Computed values

| Crystal | Symmetry | Theory | Result |
|---|---|---|---|
| Ti6Ga2H (titanium gallium hydride) | Fm-3m | r2SCAN | shear elastic modulus 77 GPa; Young's modulus 192 GPa |
| TaN(10-10) [P-6m2]/Ni2B(110) [I4/mcm] junction | - | r2SCAN+rVV10 | W_sep 3.19 J m⁻²; closest atomic contact across the interface 1.91 Å; contact potential difference Φ(film) − Φ(substrate) 0.632 eV |